1. La₂MnFeSi₄ in Amm2: r2SCAN meta-GGA unscreened plasma frequency 1.69 eV, r.m.s. Fermi speed 2.29 ×10⁵ m/s, figure of merit ρ0λ 46.1 ×10⁻¹⁶ Ω m², ωp,min 1.23 eV, maximum plasma energy ħω_p 2.15 eV, resistivity × MFP along the best axis 30.5 ×10⁻¹⁶ Ω m²
2. LaYCo₂Si₄ in Amm2: r2SCAN meta-GGA unscreened plasma frequency 3.07 eV, r.m.s. Fermi speed 3.70 ×10⁵ m/s, figure of merit ρ0λ 21.0 ×10⁻¹⁶ Ω m², ωp,min 1.94 eV, maximum plasma energy ħω_p 3.84 eV, resistivity × MFP along the best axis 14.5 ×10⁻¹⁶ Ω m²
3. ordered CuIn₀.₅Ga₁.₅ in P4̄m2: r2SCAN meta-GGA unscreened plasma frequency 8.35 eV, r.m.s. Fermi speed 12.4 ×10⁵ m/s, figure of merit ρ0λ 9.08 ×10⁻¹⁶ Ω m², ωp,min 8.19 eV, maximum plasma energy ħω_p 8.42 eV, resistivity × MFP along the best axis 8.95 ×10⁻¹⁶ Ω m²
4. Zr₆VTe₂ in P6̄2m: r2SCAN meta-GGA unscreened plasma frequency 2.04 eV, r.m.s. Fermi speed 2.88 ×10⁵ m/s, figure of merit ρ0λ 35.6 ×10⁻¹⁶ Ω m², ωp,min 1.43 eV, maximum plasma energy ħω_p 2.89 eV, resistivity × MFP along the best axis 18.2 ×10⁻¹⁶ Ω m²